DFT results

| formula | symmetry | functional | average volume per atom [Å^3/atom] |
|---|---|---|---|
| triclinic Cu3Ta2O8 | P-1 | r²SCAN | 12 |
| monoclinic Li4Ni(PO4)2 | P21/c | r²SCAN+U | 11 |